* AuSbSe2 (P3m1): DFT-PBE heat of formation 0.02 eV atom⁻¹
* TaGa (P4/mmm): DFT-r2SCAN (remark: doubtful: it includes the strain energy of another functional's geometry) heat of formation -0.16 eV atom⁻¹
* Re4SeTe7 (P3m1): rev-vdW-DF2 heat of formation 0.19 eV atom⁻¹
* ordered In0.5Al0.5P (Ima2): SevenNet-l3i5 (machine-learned potential) heat of formation -0.43 eV atom⁻¹
* Al5N2PAs2 (R3m): revPBE+D3(BJ) (remark: doubtful: it includes the strain energy of another functional's geometry) heat of formation -0.47 eV atom⁻¹
* AsAlNSb (R3m): DFT-PBEsol heat of formation 0.35 eV atom⁻¹
* K2LuAgI6 (Fm-3m): DFT-PBEsol heat of formation -1.29 eV atom⁻¹
* AlGe2TaO6 (P4/mmm): DFT-PBE (remark: doubtful: it includes the strain energy of another functional's geometry) heat of formation -2.03 eV atom⁻¹
* B1 magnesia: PBE+D3(BJ) heat of formation -2.83 eV atom⁻¹; vs expt.: formation enthalpy = -601 kJ/mol (298 K)
* Ca4AuMnO6 (Cmcm): PBE+U heat of formation -2.46 eV atom⁻¹
* TiSi4C5 (Imm2): DFT-PBEsol heat of formation -0.17 eV atom⁻¹
* FeAl2B6 (C2/m): DFT-PBEsol heat of formation -0.08 eV atom⁻¹
* Ga2Al2SbPAs2 (Aem2): TPSS (remark: doubtful: it includes the strain energy of another functional's geometry) heat of formation -0.34 eV atom⁻¹
* cobalt(II) chloride (CoCl2), 2D sheet: rVV10 heat of formation -0.71 eV atom⁻¹
* VMoCo2Si2 (P-4m2): DFT-PBEsol (remark: doubtful: it includes the strain energy of another functional's geometry) heat of formation -0.43 eV atom⁻¹
* ZrPdGe2Si2 (C2): DFT-PBE (remark: doubtful: it includes the strain energy of another functional's geometry) heat of formation -0.20 eV atom⁻¹
* germanium(IV) nitride (Ge3N4) (I-43d): SevenNet-0 (machine-learned potential) heat of formation -0.06 eV atom⁻¹; vs expt.: Ge3N4 (phase not stated): formation enthalpy = -15.1 kcal/mol (298 K)
* RuNiGe2 (P21): DFT-PBE heat of formation -0.27 eV atom⁻¹
* ordered Sc2Te1.5Se1.5, 2D sheet: DFT-PBE heat of formation -1.40 eV atom⁻¹
* NaAg2PS4 (I-42m): DFT-PBEsol heat of formation -0.44 eV atom⁻¹
* Sr3Mn2O8 (R-3m): DFT-r2SCAN heat of formation -2.56 eV atom⁻¹
* V3Ga2N (P4132): DFT-PBE (remark: doubtful: it includes the strain energy of another functional's geometry) heat of formation -0.58 eV atom⁻¹
* EuPt4Ge12 (Im-3): PBE+U heat of formation -0.36 eV atom⁻¹
* ordered Hf0.25Ti0.75Si2 (C222): DFT (LDA) heat of formation -0.63 eV atom⁻¹
* Ru4Ir3 (R-3m): DFT-r2SCAN (remark: doubtful: it includes the strain energy of another functional's geometry) heat of formation 0.01 eV atom⁻¹
* In2GaP3 (Imm2): DFT-r2SCAN (remark: doubtful: it includes the strain energy of another functional's geometry) heat of formation -0.40 eV atom⁻¹
* ordered PtS0.75Se1.25 (P3m1), 25% unlike-species pairs, P3m1 ordering: DFT (LDA) (remark: doubtful: it includes the strain energy of another functional's geometry) heat of formation -0.43 eV atom⁻¹
* hexagonal WO3 (P6/mmm): DFT (LDA) heat of formation -2.51 eV atom⁻¹; vs expt.: WO3 (P21/c): formation enthalpy = -200.84 kcal/mol (298 K)
* Mn3SnC (Pm-3m): DFT-PBEsol heat of formation -0.08 eV atom⁻¹
* ordered W0.5Mo0.5S2 (P-6m2): SevenNet-l3i5+D3(BJ) (machine-learned potential) heat of formation -0.99 eV atom⁻¹
* RbSr3AsSe2 (P4/mmm): AM05 heat of formation -1.25 eV atom⁻¹
* chalcopyrite AgInSe2 (I-42d): PBE+D3 heat of formation -0.44 eV atom⁻¹; vs expt.: formation enthalpy = -241.8 kJ/mol